Simulation summary

formula, symmetry, theory, σ_abs/V for a small spherical nanoparticle in water at λ = 400–700 nm [μm²/μm³], σ_abs/V for a small spherical nanoparticle in water at λ = 700–1350 nm [μm²/μm³]
hexagonal Zr4SiC2P, P-6m2, r²SCAN, 14, 4.0
orthorhombic NaTa3N5, Cmcm, r²SCAN, 7.0, 8.7
orthorhombic Ga, Cmce, r²SCAN, 5.7, 2.3
hexagonal La3RuAl3Si2, P-62m, r²SCAN, 9.6, 3.8